r²SCAN+rVV10 run on Ag2CdGeTeS3 (Cm), (010) surface (remark: on (010), S next to Ag and Cd, H to S) finished: E_ads(dissociated H2S, adjacent fragments, this run's functional) = -1.23 eV
HSE06 (on a learned potential's structures, which DFT didn't relax again where its forces were small, with any size correction from that potential's own relaxations, and in HSE06's lattice) run on WZnSrBaO6 (F-43m) (remark: here with no correction for the supercell's size) finished: HSE06-calculated migration energy E_m of H_i along the easiest route = 0.686 eV
DFT-r2SCAN run on Sr8Bi5I (I-4) finished: net magnetization = 0.00 μ_B/atom
DFT-r2SCAN run on NiScSi (Pnma), (201) slab, treated as non-magnetic finished: workfunction = 3.76 eV
r²SCAN+rVV10 run on Cu2Pd3Sr (P6/mmm), (21-31) slab finished: workfunction = 4.08 eV
DFT-r2SCAN run on Co8Ni24Si32C (Cm), no spin finished: formation energy = -0.41 eV per atom
r²SCAN+rVV10 run on Ba3Ge2Se7 (P21/c), (10-2) slab finished: surface energy per unit area = 0.49 J m-2
DFT-r2SCAN run on Mg8Ag16Ge7SiO32 (I-4) finished: formation energy = -1.54 eV per atom
DFT-r2SCAN run on AuAlS2 (I-42d) finished: calculated density = 5.74 g/cc, energy above the convex hull of competing phases = 146 meV atom⁻¹, cohesive energy (E_coh) = 3.94 eV per atom
DFT-r2SCAN run on Al3PdHf2 (P63/mmc) finished: shear modulus G = 90 GPa, E = 223 GPa
r²SCANh run on Ta2Zn2O7 (C2/m), treated as non-magnetic finished: theoretical energy gap = 4.88 eV
r²SCAN+rVV10 run on Cd4TeSe2S (I-42m), (102) slab finished: ionisation energy = 5.87 eV